Calculated properties

## Pm-3m LaPd3(110)/I4/m Nb5Se4(100) stack
r2SCAN+rVV10 results
work of separation: 1.33 J/m²
shortest distance across: 2.46 Å
contact potential: 0.12 eV

## Pb(100)/1L SnS junction
r2SCAN+rVV10 results
unrelaxed work of separation: 0.438 J/m²
spacing: 3.187 Å
work function of the contact: 3.945 eV
change of vacuum level on adding the sheet: 0.009 eV

## P63/mmc Hf2S(0001)/Ia-3 Y2O3(110) stack
r2SCAN+rVV10 results
remark: this method failed a lab check: work of separation
work of separation: 1.76 J/m²

## α-Ga2O3(0001) covered by NbGe2
DFT-r2SCAN results
interface energy: 1.85 J/m²

## Pm-3m BaMoO3(100)/P212121 KAs(001) stack
r2SCAN+rVV10 results
remark: this method failed a lab check: work of separation
work of separation: 1.27 J/m²

## Cr3Ge on GaN(10-10)
r2SCAN with HSE06 band edges results
remark: this method failed its lab check
electron barrier: 1.10 eV
hole barrier: 2.06 eV

## a-B0.7Hf0.3ON0.43/1L MoS2 heterojunction
DFT-r2SCAN results
remark: a learned potential made the glass; this method failed its lab check
insulator density: 4.388 g/cm³
insulator's optical permittivity: 3.113

## In0.0625Ga0.9375As0.8125P0.1875/GaAs, coherently strained to (001)-oriented GaAs
HSE06 + spin-orbit coupling results
electron barrier from the first layer into the second: -0.025 eV
hole barrier from the first layer into the second: -0.064 eV
calculated first layer's gap: 1.393 eV
calculated second layer's gap: 1.304 eV